## cubic BN (F-43m) with Mg on 6.25% of the B sites (5.3×10²¹ cm⁻³), periodic array of neutral dopants, at the undoped r2SCAN lattice, no spin-orbit coupling
TASK on r2SCAN geometries results
remark: not checked against measurements
impurity scattering potential for holes (rms matrix element times cell volume) at q = 1.23 Å⁻¹ and 0.47 eV from the valence band edge: 59 eV Å³

## AlP:Zn (F-43m, N_Zn = 7.6×10²⁰ cm⁻³, 3.12% of Al sites), periodic array of neutral dopants, at the undoped r2SCAN lattice, no spin-orbit coupling
TASK on r2SCAN geometries results
remark: not checked against measurements
impurity scattering potential for holes (rms matrix element times cell volume) at q = 0.57 Å⁻¹ and 0.15 eV from the valence band edge: 70 eV Å³